compound, space group, case, functional, remark, surface formation energy [J m-2]
thallium purple bronze Mo6O17Tl (0001) surface, -, -, r2SCAN, -, 0.21
Ag2CdGeTe4 (0 0 1) surface, I-4, -, r2SCAN+rVV10, may be polar, 0.50
Y3Co2Ge7, Cmmm, "(110) surface, no spin", r2SCAN, -, 1.02
LBO (LiB3O5), Pna21, (201) surface, r2SCAN, -, 0.58
Cu2GeHgSTe3 (1 0 -1) surface, Cm, -, r2SCAN+rVV10, -, 0.50
Cu4InMn (10-13) surface, P63mc, -, r2SCAN, -, 1.51
NiO4Sb2 (1 1 0) surface, P42/mbc, -, r2SCAN+U+rVV10, -, 0.53
Al2C3Th2 (0 3 1) surface, Pnnm, -, PBEsol, -, 1.32
H8NaNi4 (1 1 -2) surface, C2/m, spin-restricted, r2SCAN, -, 0.48
Nb4NiSi (1 1 1) surface, P4/mcc, spin-restricted, r2SCAN, -, 2.63
BNZr4 (1 1 0) surface, Cmmm, -, r2SCAN, -, 1.85
NiO6Sr2U (0 1 0) surface, P21/c, -, r2SCAN+U, -, 1.03